First-principles data

1. baddeleyite-type HfO2, W replacing Hf complexed with Y replacing Hf (W_Hf–Y_Hf), charge 0, spin 1/2, about C1 symmetry, nucleus: Hf with 7 O at 2.04 to 2.33 Å, 3.42 Å from the atom with the most spin: PBEsol on HSE06 geometries (remark: hardly checked against measurements for such a metal; the isotropic part lacks core polarization) isotropic ¹⁷⁷Hf hyperfine coupling a 7.06 MHz, axial ¹⁷⁷Hf hyperfine coupling b (A∥ = a + 2b) 0.94 MHz